{"formula": "Fe2Co2Cu5Au3", "sg": "Cm", "xc": "EAM (force field)", "lowest zone-center optical phonon frequency (negative if imaginary) [cm-1]": 46.61}
{"formula": "tetragonal PdFe7", "sg": "#139", "xc": "PBEsol", "lowest zone-center optical phonon frequency (negative if imaginary) [cm-1]": 160.2}
{"formula": "C4H21NO6", "sg": "P21/m", "case": "at 0.5 GPa", "xc": "CHGNet 0.3.0+D3(BJ) (machine-learned potential)", "lowest zone-center optical phonon frequency (negative if imaginary) [cm-1]": 38.93}
{"formula": "monoclinic AuAs3O6", "sg": "#10", "xc": "r2SCAN", "lowest zone-center optical phonon frequency (negative if imaginary) [cm-1]": -210.7}